First-principles data

formula, symmetry, method, result
Ag5Au6, C2/m, r²SCAN, density of states at the Fermi level with spin-orbit coupling 0.27 per eV per atom
hexagonal Hf2Si, "P63/mmc, No. 194", r²SCAN, density of states at the Fermi level with spin-orbit coupling 0.29 per eV per atom; spin-orbit-corrected cohesive energy E_coh 6.05 eV atom⁻¹
monoclinic AlAu2Sr2, "C2/c, No. 15", r²SCAN, density of states at the Fermi level with spin-orbit coupling 0.59 per eV per atom
Hf2NbMo3, R-3m, r²SCAN, density of states at the Fermi level with spin-orbit coupling 0.53 per eV per atom